crystal; system; theory; remark; Cartesian force constant between the bond's two atoms (along the bond) [eV/Å²]
AlN(10-10) fully covered with Al–NH2 and N–H groups (one adsorbate per top-layer Al or N); "band of the C-H stretch of CH3 bonded to N (the 3rd highest in wavenumber of 3 such; 2 modes per cell) at the reacting site after the step N-H* + Hf(NEtMe)4 → N-Hf(NEtMe)3* + HNEtMe, 0.9 nm² cell"; r²SCAN+rVV10; "noisy force constants; the product may have lower forms"; 25.7